Computed values

Task: estimate the r2SCAN+rVV10 result for the Th-Cu-Sn compound ThCu2Sn2 (space group P4/nmm).
Answer: atomic volume 21 Å^3/atom

Q: What does r2SCAN meta-GGA give for the Ta-Fe-Co-Be compound TaFeCoBe (space group F-43m)?
A: The calculated E_gap is 0.2 eV.

Q: What does Boltzmann equation in PET-MAD, on a structure that the potential relaxed and DFT didn't give for silicon dioxide (space group C2/c) (temperature: 300)?
A: The MLIP-BTE ⟨κ_lat⟩ at 300 K is 3.69 W/mK, the average isotopically pure lattice thermal conductivity at 300 K (BTE, machine-learning potential) is 3.70 W/mK, the mean ratio of phonon linewidth to phonon frequency at 300 K from the Boltzmann equation with MLIP force constants is 1.80 %, the off-diagonal share of the lattice thermal conductivity at 300 K in an MLIP-based BTE calculation is 23.00 %, the relative weight of the four-phonon channel in the scattering of phonons that carry heat, from MLIP-based Boltzmann transport at 300 K is 14.0 % and the thermal-conductivity-weighted median phonon mean free path at 300 K from the BTE with a machine-learning interatomic potential is 10.4 nm.
In experiments on SiO2 (amorphous, vitreous silica), the thermal conductivity is 1.4 W/(m K) (298 K).

Task: estimate the r2SCAN's bands fitted to HSE06's (with spin-orbit coupling) result for barium cerium arsenide (BaCeAs2) (space group Fd-3m) (temperature: 600, bands: hse06, carriers: holes, doping: 19).
Answer: band gap used in the calculation (HSE06 with spin-orbit coupling) 0.94 eV